Computed values

r²SCAN run on Rb2V4O9 (C2/m) finished: formation energy = -2.50 eV atom⁻¹
GGA-PBE run on BrH4N (P4/nmm, #129) finished: formation energy = -0.54 eV atom⁻¹ [experiment: BrH4N (solid, Pm-3m): formation enthalpy -64.57 kcal/mol (298 K)]
r²SCAN run on Au2Mn6Pd (Immm, #71) finished: formation energy = -0.34 eV atom⁻¹
r2SCAN+rVV10 run on Ag5Ba2BiTe6 (C2/m, #12) finished: formation energy = -0.69 eV atom⁻¹
GGA-PBE run on BaO5PdY2 (P4/mbm, #127) finished: formation energy = -2.67 eV atom⁻¹
HSEsol run on Cl2F2RbTl (Cmcm, #63) finished: formation energy = -1.79 eV atom⁻¹
GGA-PBE run on B4Co3Re3W2 (Pm, #6) finished: formation energy = -0.26 eV atom⁻¹
r²SCAN run on CsCu2Se3 (Cmcm, #63) finished: formation energy = -0.55 eV atom⁻¹
r2SCAN+rVV10 run on Ag2I6Re (I4/mmm, #139) finished: formation energy = 0.04 eV atom⁻¹
r2SCAN+rVV10 run on Eu4OSb2 (I4/mmm, #139) finished: formation energy = -1.84 eV atom⁻¹
r2SCAN+rVV10 run on O5V2 (Pnma, #62) finished: formation energy = -2.48 eV atom⁻¹ [experiment: O5V2 (orthorhombic, Pmmn): formation enthalpy -1551 kJ/mol, or -2.296 eV/atom (298 K)]
HSE run on IrF6 (R-3) finished: formation energy = -1.49 eV atom⁻¹ [experiment: IrF6 (phase not stated): formation enthalpy -579.65 kJ/mol, or -0.85824 eV/atom (298 K)]